Within GGA-PBE, CoSi in Fm-3m is found to have a density of states within about 0.2 eV of the Fermi energy of 0.772 states/eV per atom and a relative total energy (P213 phase taken as zero) of 703.7 meV per atom.